The reaction SiH2Cl* → SiHCl* + H* (decomposition of an adsorbed fragment; the group's H moves to a surface Si atom that is two bonds from its site, and its Si atom bonds to a surface Si atom that is bonded to its site) at two neighbouring rebonded atoms at a step's foot (Si-SiH2Cl and Si-Cl) on otherwise clean Si(001)-(2×1) with rebonded SB step edges (4.73 nm² supercell) was studied in RPBE//r²SCAN+rVV10 (remark: r2SCAN+rVV10 missed its lab check on barriers; a bare dimer is flat rather than buckled in some state; its electronic state is in doubt; the steps were kept buckled, though a level form with spins is lower in some methods), where its reaction barrier equals 0.62 eV, its activation energy of the reverse reaction equals 0.99 eV and its overall reaction barrier, maximum energy rise from any state to a subsequent state equals 0.67 eV.